DFT results

- Cs₂Se in Pnma: diffusion Monte Carlo on cohesion (with LDA's fixed nodes, against r2SCAN) correction by diffusion Monte Carlo to the cohesive energy 0.14 eV per atom
- Mg₂Cr₅C₃ in Pm: DFT (r2SCAN) volume 11.6 Å³/atom
- Ni₂HfO₅ in P2₁/c: r2SCAN+U energy of formation -2.00 eV/atom
- Zn₄CO in P2₁: DFT (r2SCAN) net moment 0.00 μB/atom
- Cr₂Mn₃H₅ in C2/m: DFT (r2SCAN) density 6.38 g/cm³, energy above competing phases 34 meV/atom, cohesive energy 2.84 eV/atom, states at Fermi level 0.21 per eV per atom
- NiCoMnMo4B7N7S8Cl6 in P-3: r2SCAN+rVV10 energy of formation -1.20 eV/atom
- K₂Se₂O₇ in C2/c: hybrid DFT (HSE06) theoretical band gap 5.46 eV
- Ba₆Y₂Al₄O₁₅ in C2: DFT (r2SCAN) shear modulus 60 GPa, Young's modulus 150 GPa; vs experiment: Ba6Y2Al4O15 (phase not stated): shear modulus 52.9 GPa (ceramic), Young's modulus 132.7 GPa (ceramic)
- MnIrGe in Pnma: r2SCAN+rVV10 volume 15.0 Å³/atom
- Ru₃IrO₈ in Immm: DFT (r2SCAN) density 8.22 g/cm³, energy above competing phases 0 meV/atom, cohesive energy 5.20 eV/atom, states at Fermi level 0.39 per eV per atom
- Al₂O₃ in Cc: DD-r2SCANH excess of the least direct gap over the band gap by DD-r2SCANH 0.00 eV
- MnAuNbS₄ in Imma: r2SCAN+rVV10 net moment 0.00 μB/atom
- CsK₄GeO₃(NH)(NH₂) in P1: DFT (r2SCAN) volume 16.6 Å³/atom
- Fe₁₁Co₂Pt₃ (111) in Pm-3m: DFT (r2SCAN) surface energy 2.40 J/m2
- BaTi₂Se₅ in P2₁/m: PET-MAD, harmonic, on a structure that the potential relaxed and DFT didn't lowest optical phonon at Γ (negative if imaginary) by a learned potential 10 cm⁻¹, highest phonon at Γ without the LO shift by a learned potential 362 cm⁻¹, lowest phonon among the waves that double the cell (negative if imaginary) by a learned potential 5 cm⁻¹, most imaginary phonon (negative, or 0 if there is none) by a learned potential 0 cm⁻¹, top of the phonon spectrum by a learned potential 362 cm⁻¹, mean phonon frequency by a learned potential 138 cm⁻¹
- HfRuTaO₇ in P2/c: r2SCAN+rVV10 largest atomic moment 1.10 μB, lead of parallel spins over the best other order -169 meV per magnetic atom